formula & space group & theory & calculated band gap [eV] \\
\hline
V8TeSe3 & I4mm & HSEsol & 0.0 \\